compound & space group & case & functional & average DOS within approximately ±0.4 eV of the Fermi level [states/eV per atom] \\
\hline
TaW4 & I4/m & neutral antisite tungsten on the tantalum sublattice, cell size N_atoms = 25 & r²SCAN & 0.356 \\
TiNb15 & Pm-3m & neutral niobium vacancy (site 4 of 4), cell size N_atoms = 32 & r²SCAN & 1.265 \\
NiCu2Al & P4/mmm & substitutional mercury impurity at the aluminum site, substitution level 1/8 & OFR2 & 0.413 \\
SrPdTe & P-6m2 & neutral Pd-on-Te antisite (site 1 of 2), 36-atom cell & optB88-vdW & 0.148 \\